compound; space group; system; functional; remark; highest zone-center phonon frequency [cm⁻¹]
Ru2Al3; I4/mmm; -3% biaxial strain in the (110) plane; DFT-PBEsol; without LO-TO splitting; 449
Al1 As2 Ga2 N1; P3m1; -; DFT-r2SCAN; without LO-TO splitting; 589
Mg2TaPt3; P4/mmm; -; DFT-HSE06; without LO-TO splitting; 295
As4 Cd1 Hg1 Sr4; Cm; +1% biaxial (001) strain at constant perpendicular cell length; DFT-r2SCAN; without LO-TO splitting; 170
Si2N2O (disilicon dinitride oxide); Cmc21; uniaxial strain ε = -1.5% along [001]; DFT-r2SCAN; without LO-TO splitting; 1086
As2 Ga1 In2 P1; I-4m2; -; PET-MAD-S 1.6 (machine-learned potential); without LO-TO splitting; 310
Pt1 Ti4; R-3m; -; DFT-PBEsol; without LO-TO splitting; 260
Ge1 Hf1 O8 Ti2; C2/m; -; DFT-PBEsol; without LO-TO splitting; 798
TaMo5; P2/m; -; DFT-r2SCAN; without LO-TO splitting; 276
Ba1 Hf1 O5 Si1; C2/c; -; DFT-r2SCAN; without LO-TO splitting; 940
Se6 Sn2 Ti1; C2/m; -; rVV10; without LO-TO splitting; 243
Au1 In1 Sn2; P4/mmm; -; DFT-PBEsol; without LO-TO splitting; 109